DFT results

We ran RPBE on BaPbLaPO6 in F-43m (remark: doubtful: the cell and its end members may not have kept one structure) and found that its E_mix (ref. Ba2LaPO6 and Pb2LaPO6, both Fm-3m) is -2.238 meV atom⁻¹.